[DFT (r2SCAN)] MgCd2S3 (space group I-4m2), +1% uniaxial deformation along [001] (remark: without LO-TO splitting): highest optical phonon frequency at Γ = 354 cm⁻¹
[GAM] ScRhNi2 (space group P4/mmm): net magnetization = 0.27 μ_B/atom
[PBE0@PBE] KLiSe (space group P4/nmm), 1.5 GPa: theoretical band gap Eg = 4.55 eV
[DFT (r2SCAN)] CuHg2InSe4 (space group I-4): V/N = 26.9 Å3/atom